Substitutional Ag on the Mg site (site 5 of 7) in AlMg$_{14}$Zr (#38) (1 in 28) was studied in HSE06, where its substitution energy equals -0.4 eV. Substitutional As on the P site (site 4 of 4) in BGaIn$_2$P$_4$ (#6) (1 in 16) was studied in PET-OMat-S+D3(BJ) (machine-learned potential), where its substitution energy equals -0.2 eV. Substitutional Sb on the Si site in SSiTe (#2) (1 in 12) was studied in rev-vdW-DF2, where its substitution energy equals 1.4 eV. Substitutional Ag on the Ga site in wolframite-type gallium tantalate (1 in 4) was studied in PBEsol, where its substitution energy equals 5.9 eV.